[optB88-vdW] Sc3Pd2Zn3Si (scandium palladium zinc silicide) (P-62m, no. 189): heat of formation = -0.68 eV atom⁻¹
[PBEsol] intermetallic ScFe4Au (F-43m, no. 216): calculated electronic band gap = 0.00 eV
[r²SCAN] GeSi5C2 (Amm2), on the lattice of SnSi5C2: lowest optical phonon frequency at Γ (imaginary shown as negative) = 80.59 1/cm
[PET-OMat-S (machine-learned potential)] Ga5N2As3 (I-4m2, no. 119): heat of formation = -0.17 eV atom⁻¹